Formula	Space group	Theory	Result
VWO5	No. 38	r²SCAN	density of states within about 0.2 eV of the Fermi level 0.203 states/eV per atom; spin polarisation near the Fermi level 85.92 %; largest spin moment on one atom 0.832 μB
BaCo2C2	I4/mmm	AM05	computed band gap 0.00 eV
SrLaSi2	Cmcm	HSE	lowest optical phonon at the zone centre (negative if imaginary) 79.07 cm⁻¹
AgErTe2	No. 166	HSE	volume 29.0 Å³/atom